Task: estimate the DFT-HSE06 result for the (100) surface of Ba2MgP2 [Cmc21] (8.9 Å thick).
Answer: CBM depth below vacuum 2.29 eV